With r²SCAN, we obtain for Ti4Ge2N7 [R3m] a mass per unit volume of 4.90 g/cm^3, an energy relative to the most stable decomposition products of 238 meV per atom, a cohesive energy Ec of 5.66 eV atom⁻¹ and a N(EF) of 0.26 per eV per atom. Calculations on Be4Cu3Ni [I4/mmm] with r²SCAN yield a mass per unit volume of 6.34 g/cm^3, an energy relative to the most stable decomposition products of 12 meV per atom, a cohesive energy Ec of 4.13 eV atom⁻¹ and a N(EF) of 0.30 per eV per atom. As measured, GaLuO3 (phase not stated) has a density of 8.8 g/cm³. With r²SCAN, we obtain for GaLuO3 [R-3] a mass per unit volume of 8.44 g/cm^3, an energy relative to the most stable decomposition products of 121 meV per atom and a cohesive energy Ec of 6.02 eV atom⁻¹. When NNb (NaCl type, Fm-3m) is measured, the cohesive energy is 7.405 eV per atom. When NNb (cubic, Fm-3m) is measured, the density is 8360 kg/m³, or 8.36 g/cm³. Calculations on WC-type NNb [P-6m2] with r²SCAN yield a mass per unit volume of 8.17 g/cm^3, an energy relative to the most stable decomposition products of 7 meV per atom, a cohesive energy Ec of 6.93 eV atom⁻¹ and a N(EF) of 0.08 per eV per atom. Calculations on KO3Tl5 [P2/m] with r²SCAN yield a mass per unit volume of 8.50 g/cm^3 and a cohesive energy Ec of 3.00 eV atom⁻¹. Calculations on Bi8Mo2O24TeW [P21] with r²SCAN yield a mass per unit volume of 8.60 g/cm^3, an energy relative to the most stable decomposition products of 12 meV per atom and a cohesive energy Ec of 4.64 eV atom⁻¹. Calculations on AlLiN8Si3W2 [Pm] with r²SCAN yield a mass per unit volume of 6.33 g/cm^3, an energy relative to the most stable decomposition products of 36 meV per atom and a cohesive energy Ec of 6.03 eV atom⁻¹. With optB86b-vdW, we obtain for GaPt3Zn2 [P4/mmm] a mass per unit volume of 15.00 g/cm^3, an energy relative to the most stable decomposition products of 39 meV per atom and a N(EF) of 0.22 per eV per atom. In experiments on Nb2O5 (phase not stated), the density is 4.47 g/cm³ and the cohesive energy is 6.79 eV per atom. Calculations on R-Nb2O5 [C2/m] with r²SCAN yield a mass per unit volume of 4.50 g/cm^3, an energy relative to the most stable decomposition products of 8 meV per atom and a cohesive energy Ec of 6.75 eV atom⁻¹. Calculations on Ni4VO5 [I4/m] with r²SCAN+U yield a mass per unit volume of 6.46 g/cm^3 and an energy relative to the most stable decomposition products of 111 meV per atom. With DFT-LDA, we obtain for F5Hg2Te [Cm] a mass per unit volume of 7.44 g/cm^3 and a N(EF) of 0.05 per eV per atom. Calculations on CoHf2Nb5 [P4/mmm] with r²SCAN yield a mass per unit volume of 10.18 g/cm^3, an energy relative to the most stable decomposition products of 32 meV per atom, a cohesive energy Ec of 6.27 eV atom⁻¹ and a N(EF) of 1.17 per eV per atom. With r²SCAN+rVV10, we obtain for BiTeY [P4/nmm] a mass per unit volume of 7.95 g/cm^3, an energy relative to the most stable decomposition products of -9 meV per atom, a cohesive energy Ec of 4.32 eV atom⁻¹ and a N(EF) of 0.14 per eV per atom. As measured, Fe(IO3)3 (phase not stated) has a density of 4.8 g/cm³ (293 K). Calculations on Fe(IO3)3 [P63] with r²SCAN+U yield a mass per unit volume of 4.91 g/cm^3 and an energy relative to the most stable decomposition products of -47 meV per atom. With r²SCAN, we obtain for Li8NiPd3Si4 [P-43m] a mass per unit volume of 4.53 g/cm^3, an energy relative to the most stable decomposition products of 25 meV per atom, a cohesive energy Ec of 3.51 eV atom⁻¹ and a N(EF) of 0.35 per eV per atom. Calculations on Ag2HgP8 [P21/c] with r²SCAN yield a mass per unit volume of 4.97 g/cm^3, an energy relative to the most stable decomposition products of 38 meV per atom and a cohesive energy Ec of 3.05 eV atom⁻¹. With r²SCAN+rVV10, we obtain for C20H56Br [Pm] a mass per unit volume of 0.86 g/cm^3, an energy relative to the most stable decomposition products of 46 meV per atom, a cohesive energy Ec of 3.91 eV atom⁻¹ and a N(EF) of 0.03 per eV per atom. With r²SCAN+U, we obtain for YCuO2 [P-6m2] a mass per unit volume of 5.10 g/cm^3 and an energy relative to the most stable decomposition products of 230 meV per atom. Calculations on Hg3CdS4 [I-42m] with r²SCAN+rVV10 yield a mass per unit volume of 6.87 g/cm^3, an energy relative to the most stable decomposition products of 35 meV per atom and a cohesive energy Ec of 2.33 eV atom⁻¹. Calculations on ZnAl3GeN5 [P21] with r²SCAN yield a mass per unit volume of 4.45 g/cm^3, an energy relative to the most stable decomposition products of 3 meV per atom and a cohesive energy Ec of 5.12 eV atom⁻¹. With DFT-LDA, we obtain for In2LiS4 [Fd-3m] a mass per unit volume of 4.18 g/cm^3, an energy relative to the most stable decomposition products of 135 meV per atom and a N(EF) of 0.94 per eV per atom. With r²SCAN, we obtain for HgNa2S4Sn [I-4] a mass per unit volume of 3.80 g/cm^3, an energy relative to the most stable decomposition products of 36 meV per atom and a cohesive energy Ec of 3.01 eV atom⁻¹. Calculations on LiLuMg18S4Se16 [P4/m] with r²SCAN+rVV10 yield a mass per unit volume of 4.21 g/cm^3, an energy relative to the most stable decomposition products of 15 meV per atom and a cohesive energy Ec of 3.90 eV atom⁻¹. With r²SCAN, we obtain for SrBi4Ta2O11Te [Pmc21] a mass per unit volume of 8.91 g/cm^3, an energy relative to the most stable decomposition products of 5 meV per atom and a cohesive energy Ec of 5.34 eV atom⁻¹.